DFT results

(103) Fe2NdGe2 surface (I4/mmm, tetragonal) by DFT-r2SCAN -> surface energy 1.18 J/m^2
Zr2Co12P7 (P-6), (10-10) surface by DFT-r2SCAN -> surface energy 2.04 J/m^2
MgZn$_2$P$_2$ (P-3m1, No. 164), (0001) face by DFT-r2SCAN -> surface energy 0.56 J/m^2
Zr$_2$GeTe (P6$_3$/mmc, No. 194), (10-10) face by r2SCAN+rVV10 -> surface energy 1.36 J/m^2
Hf$_2$Zr$_2$C$_3$ (C2/m, No. 12), (31-1) face by DFT-r2SCAN -> surface energy 1.88 J/m^2
Zr$_2$Zn (I4/mmm, No. 139), (001) face by r2SCAN+rVV10 -> surface energy 1.82 J/m^2
As2SeS2 (P21/c), (100) surface by r2SCAN+rVV10 -> surface energy 0.17 J/m^2
monoclinic LiYO2 (P21/c), (110) surface by DFT-r2SCAN -> surface energy 0.97 J/m^2
Pt$_8$Si$_2$B (C2/m, No. 12), (20-1) face by DFT-r2SCAN -> surface energy 1.75 J/m^2
Fe$_2$CrAl (F-43m, No. 216), (210) face by DFT-r2SCAN -> surface energy 2.23 J/m^2
La$_2$Pt$_4$Ga$_3$ (Cmce, No. 64), (131) face by DFT-r2SCAN (remark: perhaps lowered by a distortion) -> surface energy 1.09 J/m^2
Y3InTe2 (Immm), (103) surface by r2SCAN+rVV10 -> surface energy 0.76 J/m^2
ErAgTe$_2$ (P3m1, No. 156), (01-11) face by r2SCAN+rVV10 (remark: may be polar) -> surface energy 0.45 J/m^2
Hf5NiSb3 (P63/mcm), (11-20) surface, no spin by DFT-r2SCAN -> surface energy 1.37 J/m^2
Mg$_3$OsO$_6$ (R-3, No. 148), (12-32) face by DFT-r2SCAN -> surface energy 1.25 J/m^2
In3GaAs4 (P-43m), (110) surface by r2SCAN+rVV10 (remark: perhaps lowered by a distortion) -> surface energy 0.59 J/m^2